| Formula | Space group | Case | Theory | Remark | Result |
|---|---|---|---|---|---|
| uncoated TiN(100) substrate | - | ordered monolayer of the sulfonic acid C12H26O3S (R-SO3H → RSO3* + ½ H2, R = dodecyl), 3.2 molecules/nm², 2 per cell | r2SCAN+rVV10 on rev-vdW-DF2 geometries | not checked against measurements | grafting energy per molecule from the vapour onto the ungrafted surface (favourable when negative) -3.91 eV; WF of the uncoated surface 2.79 eV |
| Cu(111)/Si-terminated 3C-SiC(111) coincidence interface containing Cl | - | one solute per 0.72 nm² of interface, lattice-matched at 13:9 surface cells with a 13.9° twist, mismatch strain of -1.4% and -1.4% taken up by SiC | r²SCAN | not checked against measurements; an idealized interface, with no sites tried inside the SiC; the conductor would break within itself first | surface segregation energy, substitutional solute in bulk Cu to the Cu fracture surface, negative if bound -3.81 eV |
| reaction CoCl$_2$* + SiH$_3$* → CoCl* + SiH$_3$Cl* on the Co/Si-terminated CoSi(100) surface | - | - | r2SCAN+rVV10//rev-vdW-DF2 | this method puts whole depositions too far uphill; the energy of spin polarization is rev-vdW-DF2's; the slab's lower magnetic state isn't used | ΔE$_r$ (each adsorbed species calculated separately) 0.74 eV |
| reaction Ti(CH3)* + H* → Ti* + CH4* on Si-terminated C54-TiSi2(111) | - | - | r2SCAN+rVV10//rev-vdW-DF2 | this method puts whole depositions too far uphill | ΔE$_r$ (each adsorbed species calculated separately) -0.02 eV |
| Si(100)-(2×1), with one H on each dimer atom | - | C atom (in CH3In; bonded to 3 H and In) of reacted InMe3 (split into CH3In (on Si) and 2 × CH3 (on Si)), coverage 0.85 per nm² | r2SCAN on r2SCAN+rVV10 geometries | other products may be lower | Bader atomic charge q(C) in the electronic ground state -0.37 e; final-state partial charge on C from Bader analysis, including the charge of the core hole -1.22 e; Bader electrons gained by the adsorbate upon core-hole creation (overestimates the charge transfer) 0.48 |
| SiO$_2$ (silicon dioxide) | P3$_1$21 | alpha-quartz form, pure shear stress on (0001) along [$\bar{1}$2$\bar{1}$0], cell otherwise relaxed | r²SCAN | not checked against measurements; the indices depend on the axes' setting, which may be turned 180° about c from the usual one; approximate; only a few wavevectors were tested | critical true stress σ$_c$ (elastic instability occurs first) 6.72 GPa; engineering shear strain at the onset of instability 13.0 % |
| neutral He atom interacting with a neutral O atom in vacuum | - | lowest-energy state found, with respect to the isolated atoms | scalar-relativistic Hartree-Fock | not checked against measurements | interatomic potential energy U(r) at r = 0.6 Å 19.09 eV; interatomic potential energy U(r) at r = 0.7 Å 10.67 eV; interatomic potential energy U(r) at r = 0.8 Å 7.003 eV; interatomic potential energy U(r) at r = 0.9 Å 5.417 eV; interatomic potential energy U(r) at r = 1 Å 4.688 eV; interatomic potential energy U(r) at r = 1.1 Å 4.298 eV |
| α-aluminium oxide | R$\bar{3}$c | C$_\text{O}$-V$_\text{O}$ associate, charge -1, spin 1/2, about C1 symmetry, nucleus: Al with 5 O at 1.86 to 1.97 Å, with the most spin | r2SCAN on HSE06 geometries | the isotropic part lacks core polarization | ²⁷Al Fermi contact coupling A$_{iso}$ 341 MHz; axial hyperfine coupling constant b of ²⁷Al with A∥ = a + 2b 20.3 MHz |
| reaction Co(Me-amd)2* → Co(Me-amd)* + Me-amd* on Si-terminated CoSi2(111) | - | Me-amd: N,N'-dimethylacetamidinate | RPBE//rev-vdW-DF2 | this method puts whole depositions too far uphill | ΔE$_r$ (each adsorbed species calculated separately) -1.37 eV |
| CO(ads) on IrAl(110), mixed Al–Ir termination | - | in-plane cell area 1.02 nm² | rev-vdW-DF2 | not checked against measurements; a forced packing, past saturation | average E$_{ads}$ at 12.7 adsorbates/nm², negative for exothermic adsorption -1.17 eV; average E$_{ads}$ at 13.7 adsorbates/nm², negative for exothermic adsorption -1.03 eV; average E$_{ads}$ at 15.6 adsorbates/nm², negative for exothermic adsorption -0.80 eV |
| reaction Ir(hfac)* + O* → Ir* + CF3C(O)2CHC(CF3)O* on Ir(211) | - | hfac: hexafluoroacetylacetonate | optB88-vdW//rev-vdW-DF2 | the same calculation in rev-vdW-DF2 missed its lab check; the barrier may be too low, as DFT didn't follow the whole path; a much lower path may exist | activation energy E$_a$ (reference: reactants adsorbed separately) 1.98 eV |
| dissociation of Al(N(CH$_3$)$_2$)Br$_2$* into Al(N(CH$_3$)$_2$)Br* and Br* on Al-terminated Al$_3$Ta(110) | - | - | optB88-vdW//rev-vdW-DF2 | this method puts whole depositions too far uphill | ΔE$_r$ (each adsorbed species calculated separately) 0.42 eV |
| neutral F atom interacting with a neutral Mg atom in vacuum | - | lowest electronic state found, unrestricted calculation | scalar-relativistic r2SCAN | - | N$_α$ − N$_β$ at R = 0.9 Å 1; N$_α$ − N$_β$ at R = 1 Å 1; N$_α$ − N$_β$ at R = 1.1 Å 1; N$_α$ − N$_β$ at R = 1.2 Å 1; N$_α$ − N$_β$ at R = 1.3 Å 1; N$_α$ − N$_β$ at R = 1.4 Å 1 |
| HfZrO4 | Pc | F on O's site next to interstitial H, polar orthorhombic phase, Hf and Zr in alternate (001) planes, charge 0, at a 3-fold site of O, C1 symmetry | r²SCAN | - | d(H–Hf) at the defect (96-atom host supercell, 1 k-point) 1.970 Å; d(F–H) at the defect (96-atom host supercell, 1 k-point) 2.053 Å; total magnetic moment (spin contribution) 0 μB |
| MoClBr$_3$ + Br⁻ channel of DEA to gaseous MoClBr$_4$ | - | - | ωB97M-V//ωB97X-D3(BJ) | not checked against measurements | thermodynamic threshold energy at 0 K -2.26 eV |
| Mo(C₆H₆)(CO)₃* → Mo(CO)₃* + C₆H₆* on Mo(110) precovered with 11.4 O atoms/nm² | - | in-plane cell area 1.75 nm² | r2SCAN+rVV10//rev-vdW-DF2 | the same calculation in rev-vdW-DF2 missed its lab check on clean surfaces' barriers; the layer rearranges into a higher form than its reference, and a lower one may exist; the layer has a lower arrangement that the search missed; the surface itself rearranges; only an estimate, as no saddle converged | activation barrier relative to the adsorbed reactant 2.73 eV; reverse E$_a$ relative to isolated adsorbed products 2.40 eV |
| amorphous indium gallium zinc oxide with an atomic ratio of In:Ga:Zn = 1:3:2 | - | O atom (of those within 4 Å) whose 1s level changes most at an O vacancy (charge 0) | r2SCAN with a full core hole | such values missed their lab check; a learned potential made the glass | shift in the centre of gravity of the O K-edge absorption with respect to the same atom in the absence of the defect, mean across the 3 sites with 1 In and 2 Ga bonded neighbours -0.23 eV; shift of the centroid of the O K-edge absorption (relative to the same atom without the defect, mean over the 3 sites where it's bonded to 1 In, 2 Ga and 1 Zn) -0.06 eV |
| bare monoclinic HfO2(-111) | - | etch step CH3F(g) → CH3 (on 1 O) + F (on 1 Hf) (CH3F breaking its C-F bond), 1.31 nm² cell | rev-vdW-DF2//r2SCAN+rVV10 | not checked against measurements | energy barrier from the adsorbed state 1.38 eV; apparent activation barrier relative to the separated reactants 0.75 eV; activation barrier in the reverse direction 2.61 eV |
| gas-phase dissociation tBu-dad → (CH3)2CNCHCHNC(CH3)3 + CH3 | - | parent molecule: 1,4-di-tert-butyl-1,4-diazabutadiene | r2SCAN-D4//ωB97X-D3(BJ) | not checked against measurements | D_0 2.34 eV |
| an O vacancy near the interface of amorphous Al2O3 on amorphous In3GaZn2O8 | - | 6.7 Å into the amorphous In3GaZn2O8 from interface 2, total charge +2, reaction: H in the O vacancy + H on a nearby anion → the vacancy + H2 | HSE | one path at one site in one model; an end point may not be fully relaxed; the end differs between HSE06 and r2SCAN; not checked against measurements | energy of the transition state relative to the final state 0.52 eV; energy of the final state relative to the initial state -0.14 eV |
| a-Mo$_3$Si | - | melt-quench model | r2SCAN on PBEsol geometries | not fully relaxed; a learned potential made the glass | Mo share of the Fermi-level PDOS (approx.) 98 %; Si share of the Fermi-level PDOS (approx.) 2 % |
| InGaZnO$_4$ (amorphous, bare surface) | - | O atom (bonded to H and O; donating an H bond to O) of intact adsorbed H2O2, surface coverage 0.86 nm⁻² | r2SCAN ΔSCF on r2SCAN+rVV10 geometries | not checked against measurements; one small patch, and a learned potential made the glass; at best metastable, as a reacted form is lower; less sure, as electrons probably drifted into a level that the hole pulls down | shift in oxygen 1s binding energy from that of oxygen bonded to hydrogen and oxygen in H$_2$O$_2$ vapor -2.17 eV; final-state (screening) part of the O 1s shift (relative to O bonded to H and O in gaseous H2O2) -2.38 eV |
| gaseous SiCl2(PH3) | - | - | PBE0-D3(BJ) | - | total dipole moment 4.57 D; energy of the highest occupied molecular orbital -6.61 eV; calculated E$_{LUMO}$ − E$_{HOMO}$ 5.32 eV; zero-point energy (ZPE) 78.4 kJ mol⁻¹; absolute entropy at 298 K (standard state) 358 J/(mol K); harmonic vibrational frequency of the most intense IR band 450 cm^-1 |
| clean Ru(0001) surface | - | reaction [C6H17N2Si]* + Ti(NMe2)4 → NMe2* + [C6H17N2Si]Ti(NMe2)3* (Ti(NMe2)4 = tetrakis(dimethylamido)titanium) at a full inhibitor layer of bis(dimethylamino)dimethylsilane (bound by SiMe2(NMe2)2 → SiC6H17N2* + ½ H2; 1.9 per nm²), A = 1.57 nm² per cell | rev-vdW-DF2//r2SCAN+rVV10 | not checked against measurements; from a constrained structure, not a true saddle | ΔE$_{TS}$ (vs. separated reactants) 2.63 eV; reaction barrier from the adsorbed state 3.17 eV |